Computed values

single Sn adatom at a close-packed step of Ir(100)
functional: RPBE
adatom energy at the step bottom relative to the terrace: -0.080 eV